Calculated properties

PBEsol+DMFT predicts that InRh2Mn [P4/mmm, tetragonal] (ε_biaxial = -1%, strain plane (001)) has a maximum long-time d-shell magnetic moment in the paramagnetic phase of 3.888 Bohr magnetons and a maximum instantaneous local moment of a d shell of 4.006 Bohr magnetons.
PBEsol+DMFT predicts that the (101) MnTl2Cl2Br4 surface [I4/mmm, tetragonal] (17.1 Å thick) has a maximum long-time d-shell magnetic moment in the paramagnetic phase of 3.336 Bohr magnetons and a maximum instantaneous local moment of a d shell of 3.542 Bohr magnetons.
PBEsol+DMFT predicts that FeMgPO5 [P1, triclinic] has a maximum long-time d-shell magnetic moment in the paramagnetic phase of 4.703 Bohr magnetons and a maximum instantaneous local moment of a d shell of 4.730 Bohr magnetons.
PBEsol+DMFT gives the (110) CoCs3H6 surface [Fm-3m, cubic] (9.3 Å thick) a maximum long-time d-shell magnetic moment in the paramagnetic phase of 0.036 Bohr magnetons and a maximum instantaneous local moment of a d shell of 1.195 Bohr magnetons.